formula  case  functional  remark  thermodynamic energy threshold E_thr at 0 K [eV]
the gas-phase ion-pair formation e⁻ + WCl5(OH) → WCl4(OH)⁺ + Cl⁻ + e⁻  -  ωB97M-V//ωB97X-D3(BJ)  not checked against measurements  6.85
gas-phase dissociative electron attachment e⁻ + RhCp(CO)(py) → Rh(CO)(py) + Cp⁻  py: pyridine  B2GP-PLYP-D3(BJ)//ωB97X-D3(BJ)  not checked against measurements  1.40
gas-phase dissociative electron attachment e⁻ + c-C5HF7 → C5HF6 (SMILES F[C]1C(F)=CC(F)(F)C1(F)F) + F⁻  parent molecule: 1,3,3,4,4,5,5-heptafluorocyclopentene  PBE0-D3(BJ)//ωB97X-D3(BJ)  not checked against measurements  1.04
gas-phase dissociative electron attachment e⁻ + GaH2(OEt) → GaH(OEt)⁻ + H  -  r²SCAN-D4//ωB97X-D3(BJ)  not checked against measurements  1.80
the gas-phase dissociative ionization e⁻ + c-C3F6O → C3F5O (SMILES FC(F)(F)[C]1OC1(F)F) + F⁺ + 2 e⁻  parent molecule: hexafluoropropylene oxide  CCSD(T)//ωB97X-D3(BJ)  -  22.37
H⁻ loss from gaseous BH3(py) upon electron attachment to leave BH2(py)  py: pyridine  r²SCAN-D4//ωB97X-D3(BJ)  not checked against measurements  2.16
gas-phase dissociative ionization e⁻ + Rh(MeCp) → Rh + MeCp⁺ + 2 e⁻  -  B2GP-PLYP-D3(BJ)//ωB97X-D3(BJ)  not checked against measurements; a ground state's spin is unsure; an atom's spin-orbit lowering may be too small  11.03
gas-phase dissociative ionization e⁻ + Al(C5Me5) → Al + C5Me5⁺ + 2 e⁻  -  PBE0-D3(BJ)//ωB97X-D3(BJ)  not checked against measurements  10.44
gas-phase dissociative ionization e⁻ + Mo(NtBu)H2 → Mo(NtBu)H + H⁺ + 2 e⁻  -  B2GP-PLYP-D3(BJ)//ωB97X-D3(BJ)  not checked against measurements  16.39
gas-phase dissociative ionization e⁻ + Cu(acac)(OH2) → Cu(OH2)⁺ + acac + 2 e⁻  acac: acetylacetonato  r²SCAN-D4//ωB97X-D3(BJ)  not checked against measurements  10.52
dissociative ionization of gas-phase TiFCl3 by electron impact to give TiCl3⁺ + F + 2e⁻  -  B2GP-PLYP-D3(BJ)//ωB97X-D3(BJ)  not checked against measurements  14.30
inelastic electron–C2H4 collision yielding the cation CH2⁺ and the anion CH2⁻ in the gas phase  parent molecule: ethylene  CCSD(T)//ωB97X-D3(BJ)  not checked against measurements  17.11
gas-phase dissociative electron attachment e⁻ + MoCp(CO) → Mo(CO) + Cp⁻  -  ωB97M-V//ωB97X-D3(BJ)  not checked against measurements; a ground state's spin is unsure  2.35
F⁻ + FeOF⁺ ion-pair channel of gas-phase FeOF2 under electron impact  -  r²SCAN-D4//ωB97X-D3(BJ)  not checked against measurements; a ground state's spin is unsure  11.09
gas-phase dissociative electron attachment e⁻ + HtBu-amd → (CH3)2CNC(CH3)NHC(CH3)3 + CH3⁻  parent molecule: N,N'-di-tert-butylacetamidine  B2GP-PLYP-D3(BJ)//ωB97X-D3(BJ)  not checked against measurements  3.15
gas-phase dissociative electron attachment e⁻ + BMe2(PH3) → BMe(PH3)⁻ + CH3  -  B2GP-PLYP-D3(BJ)//ωB97X-D3(BJ)  not checked against measurements  3.66
the gas-phase ion-pair formation e⁻ + SiH2(nPr) → SiH2⁻ + nPr⁺ (rearranged) + e⁻  -  PBE0-D3(BJ)//ωB97X-D3(BJ)  not checked against measurements  8.71
dissociative ionization of gas-phase C2F3 by electron impact to give CF2C⁺ + F + 2e⁻  parent molecule: trifluorovinyl radical  ωB97M-V//ωB97X-D3(BJ)  not checked against measurements  15.12
gas-phase dissociative electron attachment e⁻ + PbMe2 → PbMe⁻ + CH3  -  B2GP-PLYP-D3(BJ)//ωB97X-D3(BJ)  not checked against measurements  1.23
gas-phase dissociative ionization e⁻ + GaMe2(vinyl) → GaMe(vinyl) + CH3⁺ + 2 e⁻  -  ωB97M-V//ωB97X-D3(BJ)  not checked against measurements  13.00
the gas-phase dissociative ionization e⁻ + ZrCl3(OSiMe3) → ZrCl3 + OSiMe3⁺ (rearranged) + 2 e⁻  -  ωB97M-V//ωB97X-D3(BJ)  not checked against measurements  11.71
the gas-phase dissociative ionization e⁻ + SH(OMe) → SH⁺ + OCH3 + 2 e⁻  -  B2GP-PLYP-D3(BJ)//ωB97X-D3(BJ)  not checked against measurements  12.75
gas-phase ion-pair formation e⁻ + SiCl2(OEt) → SiCl(OEt)⁺ + Cl⁻ + e⁻  -  PBE0-D3(BJ)//ωB97X-D3(BJ)  not checked against measurements  8.16
ZrCl2⁻ + H dissociation channel of electron attachment to an isolated ZrHCl2 molecule  -  ωB97M-V//ωB97X-D3(BJ)  not checked against measurements  1.56